compound, system, method, remark, result
"(Sc, W)-codoped t-ZrO2 (P42/nmc) with dopants on 12.5% and 6.25% of cation sites, respectively", "stress-free, Zr26Sc4W2O64 SQS supercell, one configuration", PBEsol, not checked against measurements, minimum pseudocubic lattice parameter 5.057 angstrom; median of the three pseudocubic lattice parameters 5.078 angstrom; largest pseudocubic lattice parameter 5.181 angstrom
one adsorbed B atom on an Ta(100) substrate, -, RPBE, the same calculation in r2SCAN+rVV10 missed its lab check on barriers, minimum activation energy for surface diffusion by hopping 2.010 eV